* SnNb2O6 (tin niobate) (space group R3): r2SCAN meta-GGA net magnetization 0.0 μB/atom
* Rb4CdSbCl3 (space group Pmn21): HSE06 hybrid DFT calculated band gap 1.0 eV